Q: What does r2SCAN+rVV10 give for HCrO₂ (No. 87)?
A: The largest local magnetic moment (spin contribution) is 2.900 μ_B.

Q: What does PBEsol give for Ru₂B₃ (No. 194) (-1% equibiaxial strain in (0001))?
A: The minimum optical phonon frequency ω_min at the Γ point (imaginary modes negative) is 125.8 cm-1.

Q: What does r2SCAN give for Ba₃Si₄ (No. 136) (+1.5% equibiaxial strain in (110)) (remark: doubtful: the gap is so narrow that the bands may be crossed or inverted)?
A: The computed minimum direct band gap is 0.138 eV.

Task: estimate the PBE result for Ti₂SiGe (No. 12) (+2.4% equibiaxial strain in (001), other strain components zero).
Answer: mean NN distance 2.647 Å, shortest bond length from Ti to its first coordination sphere 2.618 Å and longest center-to-vertex distance in the Ti coordination polyhedron 3.170 Å

Q: What does PBE give for TaWCo₆ (No. 187) (-2% axial strain in the [0001] direction)?
A: The electronic density of states near the Fermi level (within about 0.2 eV) is 0.899 states/eV per atom.

Q: What does PET-OMat-S (machine-learned potential) give for CSi₉ (No. 82) (remark: without LO-TO splitting)?
A: The highest Γ-point phonon frequency is 673 cm-1.

Task: estimate the PBEsol result for NaCl-type CeC (with the lattice vectors of CeN).
Answer: electronic density of states near the Fermi level (within about 0.2 eV) 0.928 states/eV per atom

Task: estimate the PBE result for In₃AlP₂As₂ (No. 160) (with the lattice vectors of Ga₃AlP₂As₂).
Answer: m_h* (harmonic average over directions) 0.214 m₀